| Crystal | System | Method | Remark | Result |
|---|---|---|---|---|
| (Ca,Nb)-codoped HfO2 in the non-polar Pbcn phase, with Ca on 6.25% and Nb on 12.5% of cation sites | stress-free, one quasi-random Hf26Nb4Ca2O64 cell | r2SCAN+rVV10 | - | ECN of O 2.8; mean bond length around O 2.069 Å |
| tetragonal (P42/nmc) HfO2 co-doped with 9.38 at.% Al and 9.38 at.% V (cation basis) | stress-free, one quasi-random Hf26Al3V3O64 cell | r2SCAN+rVV10 | the tetragonal cell is distorted, and is tetragonal only on average | ECN of O 2.8; mean bond length around O 2.028 Å |
| rock salt Zn0.67Mg0.33O with In on 4.17% of the cation sites and compensating vacancies on 2.08% of the cation sites | stress-free, one quasi-random Zn29Mg16In2O48 cell | r2SCAN+rVV10 | - | ECN of O 5.8; mean bond length around O 2.120 Å |
| layered hexagonal (held flat) ZnO with Li on 8.33% of the cation sites and Sc on 8.33% of the cation sites | stress-free, one quasi-random Zn40Li4Sc4O48 cell | r2SCAN+rVV10 | - | ECN of O 4.4; mean bond length around O 2.025 Å |
| Pca2₁ Hf0.5Zr0.5O2 with 6.25% Er on cation sites, compensated by vacancies on 1.56% of O sites | clamped to the polar phase's (001) plane at -2% biaxial strain, in its own lowest orientation, one quasi-random Hf15Zr15Er2O63 cell | r2SCAN+rVV10 | - | ECN of O 3.4; mean bond length around O 2.137 Å |
| (Ca,Nb)-codoped HfO2 in the non-polar Pbcn phase, with Ca on 3.12% and Nb on 6.25% of cation sites | stress-free, one quasi-random Hf29Nb2CaO64 cell | r2SCAN+rVV10 | - | ECN of O 2.9; mean bond length around O 2.074 Å |
| Li/B co-doped rocksalt ZnO with 8.33% Li and 8.33% B on the cation sites | stress-free, one quasi-random Zn40Li4B4O48 cell | r2SCAN+rVV10 | - | ECN of O 4.3; mean bond length around O 1.914 Å |
| P21/c Hf0.5Zr0.5O2 co-doped with 6.25% Al on the cation sublattice and 3.12% F on the anion sublattice | stress-free, one quasi-random Hf15Zr15Al2O62F2 cell | r2SCAN+rVV10 | - | ECN of O 3.3; mean bond length around O 2.112 Å; ECN of F 2.9; mean bond length around F 2.227 Å |
| layered hexagonal phase of ZnO containing lithium at 8.33% and yttrium at 8.33% of the cation sites, constrained to stay flat | stress-free, one quasi-random Zn40Li4Y4O48 cell | r2SCAN+rVV10 | - | ECN of O 4.2; mean bond length around O 2.033 Å |
| Al/H co-doped HfO2 (antipolar o-phase, Pbca, 6.25% Al on cation sites, 3.12% H on anion sites) | stress-free, one quasi-random Hf30Al2O62H2 cell | r2SCAN+rVV10 | - | ECN of O 3.4; mean bond length around O 2.114 Å |
| tetragonal (P42/nmc) HfO2 with Si on 6.25% of the cation sites and Sn on 6.25% of the cation sites | stress-free, one quasi-random Hf28Si2Sn2O64 cell | r2SCAN+rVV10 | the tetragonal cell is distorted, and is tetragonal only on average | ECN of O 2.9; mean bond length around O 2.062 Å |